Calculated properties

| compound | space group | system | theory | remark | shortest Sn nearest-neighbour distance [Å] | maximum distance from Sn to its first-shell neighbors [Å] |
|---|---|---|---|---|---|---|
| SnWO₅ | Cc, no. 9 | - | r2SCAN | - | 1.940 | 2.246 |
| Sn₂Ge₃Se₅ | C2/m, no. 12 | - | PBEsol | - | 2.861 | 2.962 |
| CdSnSi₂O₇ | C2, no. 5 | - | PBE | - | 2.063 | 2.103 |
| SnSTe | P2₁/m, no. 11 | - | PBE+D3(BJ) | - | 2.615 | 2.979 |
| SnGeSi₁₀ | Cm, no. 8 | - | r2SCAN | - | 2.541 | 2.565 |
| SnReSe2Te2 | Pm | - | r2SCAN+rVV10 | - | 2.765 | 3.046 |
| SnSi₅C₆ | Cm, no. 8 | - | r2SCAN | - | 2.070 | 2.131 |
| Au₃CdSn | P3m1, no. 156 | applied [112̄0]–[0001] shear of +3.6% | PBEsol | doubtful | 2.754 | 3.388 |
| SnPtTe₄ | P2/m, no. 10 | - | rev-vdW-DF2 | - | 2.984 | 3.014 |
| SnGe2Si3N8 | Pm | - | PBE | - | 1.976 | 2.026 |